We ran r²SCAN+rVV10 on the band of the C-C stretch of CH bonded to two C (mixed with the skeletal bend at CH bonded to two C; bend of CH bonded to two C; the 4th highest in wavenumber of 4 such; one mode per cell) at the reacting site after the step O-H* + SiPh(OMe)3 → O-SiPh(OMe)2* + MeOH on amorphous SiO2 with 4.1 OH/nm² (1.5 nm² cell) (remark: one small patch, and a learned potential made the glass; the product may have lower forms) and found that its mean length of the stretching bonds is 1.392 Å, its Cartesian force constant between the bond's two atoms (along the bond) is 32.4 eV/Å² and its share of the named motion in the band is 38 %.

We ran rev-vdW-DF2 on the band of the antisymmetric Si-N stretch of NH bonded to two Si (one mode per cell) at the reacting site after the step N-H* + SiMe3Cl → N-SiMe3* + HCl on β-Si3N4(0001) (NH2: 6.0 nm⁻², NH: 6.0 nm⁻²) (1.5 nm² cell) (remark: the product may have lower forms) and found that its mean length of the stretching bonds is 1.731 Å.